Li<sub>60</sub>Ta<sub>11</sub>VO<sub>60</sub> (C2/m), gap: HSE06
functional: the Bethe-Salpeter equation (on r²SCAN's bands)
E<sub>b</sub>^BSE (lowest singlet exciton): 1.892 eV
ΔE<sub>ST</sub>: 132.7 meV